Calculated properties

Q: What does DFT (r2SCAN) give for rhombohedral La-Sc-Al compound La2ScAl3 in R-3m?
A: The unscreened Drude plasma energy is 2.70 eV, the lowest principal unscreened plasma frequency is 2.20 eV, the lowest-energy plasmon is 12.57 eV, the −ε1/ε2 at 633 nm is 0.28, the solar absorptivity of the opaque material is 37 % and the visible light transmittance of a 10 nm film is 22 %.

Q: What does r²SCAN+rVV10 give for CsNp2Se6 in C2/m?
A: The Np 6d contribution to N(EF) in states per eV per Np atom is 0.073, the Np 5f contribution to N(EF) in states per eV per Np atom is 1.12 and the Se 4p contribution to N(EF) in states per eV per Se atom is 0.12.

Q: What does hybrid DFT (HSE06) give for SrVHO2 in P4/mmm?
A: The calculated band gap is 2.21 eV.

Q: What does DFT (r2SCAN) give for monoclinic scandium aluminum oxide (ScAlO3) in P21/m?
A: The electron effective mass mn* (density of states) is 4.3 mₑ, the effective DOS Nc (T = 300 K) is 2.2e+20 cm^-3, the CB1–CB2 separation is 0.10 eV, the hole effective mass is 2.9 mₑ, the valence band DOS mass is 7.4 mₑ and the VB effective density of states at 300 K is 5e+20 cm^-3.

Task: estimate the r²SCAN+rVV10 result for triclinic C12H14N2OS in P-1.
Answer: C 2p electron count per atom (filled states) 2.7, mean energy of the filled carbon 2p states measured from the valence band edge -5.03 eV, H 1s electron count per atom (filled states) 0.6, mean energy of the filled hydrogen 1s states measured from the valence band edge -5.43 eV, O 2p electron count per atom (filled states) 4.6 and mean energy of the filled oxygen 2p states measured from the valence band edge -4.02 eV

Q: What does DFT (r2SCAN) give for orthorhombic V-Ga-Sn compound V2GaSn2 in Cmce?
A: The interband contribution to ε2 at 3 eV is 19 and the interband contribution to ε2 at 5 eV is 16.

Q: What does r²SCAN+rVV10 shifted to the HSE06 gap give for monoclinic Ga2Fr2As2O in C2/m?
A: The static index of refraction (electronic only) is 2.62, the optical dielectric constant is 6.84, the 589 nm refractive index is 2.99, the birefringence Δn at long wavelengths is 0.445, the birefringence at 589 nm is 0.847 and the threshold energy for direct absorption of 1 per micrometer is 1.90 eV.

Task: estimate the DFT (r2SCAN) result for Li2ZnS2 in P3m1.
Answer: r2SCAN Eg w/o SOC 2.77 eV

Q: What does r²SCAN+rVV10 give for monoclinic lithium samarium dysprosium telluride (Li3Sm2DyTe6) in C2/m (remark: 4f levels left out)?
A: The energy above hull (E_hull) is 1 meV atom⁻¹, the ρ_calc is 5.97 g/cc and the formation energy with SOC is -1.515 eV/atom.

Task: estimate the DFT (r2SCAN) result for triclinic silver palladium gallium fluoride (Ag2PdGaF6) in P-1.
Answer: electron effective mass mn* (density of states) 0.80 mₑ, effective DOS Nc (T = 300 K) 1.8e+19 cm^-3, energy of the next same-spin conduction band above the lowest conduction band 0.65 eV, hole effective mass 6.3 mₑ, valence band DOS mass 6.4 mₑ and VB effective density of states at 300 K 4.1e+20 cm^-3

Q: What does DFT (r2SCAN) give for orthorhombic Fe6B2P in Immm?
A: The maximum ρλ over the transport axes is 16.3 ×10⁻¹⁶ Ω m² and the degree of spin polarization of the current is 72 %.

Task: estimate the DFT (r2SCAN) result for orthorhombic Mn-Ir compound Mn3Ir5 in Cmmm.
Answer: rigidity modulus 156 GPa, E-modulus 388 GPa, Poisson's ratio 0.24, ρ_calc 17 g/cc, bulk modulus under hydrostatic loading 248 GPa and elastic anisotropy index Aᵁ 0.41